Computed values

We ran DFT (r2SCAN) on the (110) surface of tetragonal TiMoSn [I4/mmm] (4.4 Å thick film) and found that its calculated band gap E_g is 0.00 eV.
We ran r2SCAN+SOC on the (010) surface of monoclinic Ti₂W [P2₁/m] (8.9 Å thick film) and found that its calculated band gap E_g is 0.00 eV.
When a thin film exposing the (110) face of RhZn (about 10 Å thick, with silver in place of the outermost rhodium) is calculated with DFT (LDA), the calculated band gap E_g is 0.00 eV.
When monoclinic Ag₂CdSiS₃Se [Cm] is calculated with hybrid DFT (HSE06), the calculated band gap E_g is 1.85 eV.
When Sr3GeO [Imma] is calculated with B1WC, the calculated band gap E_g is 0.73 eV.
We ran hybrid DFT (HSE06) on the (001) surface of Te [Pm-3m] (9.5 Å film) and found that its calculated band gap E_g is 0.00 eV. When bulk Te (hexagonal, P3121) is measured, the band gap is 0.33 eV.
When cubic CuAgB₂C₈N₈ [F-43m] is calculated with evGW0@PBEsol, the calculated band gap E_g is 5.93 eV.
We ran DFT (r2SCAN) on the (0001) surface of rhombohedral CoNi₂Al₄ [R-3m] (6.5 Å thick film) and found that its calculated band gap E_g is 0.00 eV.
We ran HSE06@PBE on a two-dimensional crystal of Al₆Te₅Se and found that its calculated band gap E_g is 2.45 eV.
We ran DFT-PBEsol on the (001) surface of NiAl12 [Im-3] (3.7 Å film) and found that its calculated band gap E_g is 0.00 eV.
When CsGaBiH [P3m1] is calculated with hybrid DFT (HSE06), the calculated band gap E_g is 0.40 eV.
We ran hybrid DFT (HSE06) on the (010) surface of monoclinic SrSnS₂ [P2₁/m] (4.1 Å thick film) and found that its calculated band gap E_g is 2.60 eV.